Calculated properties

* PbPd8 in I4/mmm: r2SCAN net magnetic moment 0.0 μB per atom
* Cu2CdSiTeS3 in Cm: r2SCAN+rVV10 formation energy -0.5 eV per atom
* (0001) Ru3W surface in P-6m2: r2SCAN+rVV10 surface energy 2.9 J/m²
* TiCd31O16Te16 in C2: HSE06 calculated band gap 0.0 eV
* GaCdCuS3 in Cm: a fit to the RPA's screening (on r2SCAN's bands) inverse range of the screening 1.26 Å⁻¹
* (101) AlPt2CaSi surface in P4/nmm: r2SCAN work function 3.4 eV
* Co2Tm3Si3 in Cmcm: r2SCAN bulk modulus 113 GPa
* AlZn2CuTe4 in I-42m: HSEsol calculated band gap 2.2 eV
* (0001) InSc2N surface in P63/mmc, sites: 1: RPA, on RPBE's structures adsorption energy of CO in the RPA -2.42 eV
* CeCuGe2 in Cmcm, (131) surface: RPBE adsorption energy of H by RPBE 0.14 eV, adsorption energy of S by RPBE -1.44 eV, adsorption energy of H less that of S by RPBE 1.58 eV
* MoMg3O6 in R3: r2SCAN depth of the self-trapped hole's level 2.06 eV, hole self-trapping energy 0.896 eV
* (331) GaRhSc2 surface in Fm-3m: r2SCAN+rVV10 surface energy 1.7 J/m²
* Hf3YN4 in P63/mmc, S interstitial defect: r2SCAN (remark: with one N atom pushed out of its site) volume that one added S atom takes up 25.1 Å³
* Mo5SrO8 in P21/c: HSE06 calculated band gap 0.7 eV
* FeLaGeH in P4/nmm: r2SCAN formation energy -0.6 eV per atom
* monoclinic ferric arsenate in P21/c: r2SCAN+rVV10, with HSE06's ε∞ highest vibration at Γ, with the longitudinal shift 987 cm⁻¹